DFT results

Q: What does HSE06 on r2SCAN geometries give for an O atom (bonded to 2 In and 1 Ga at 1.81 to 2.10 Å) in glassy InGaZnO4 (non-defective cell, melt-quench realization 8) (remark: such values missed their lab check; a learned potential made the glass)?
A: The ¹⁷O C_Q is 5.89 MHz.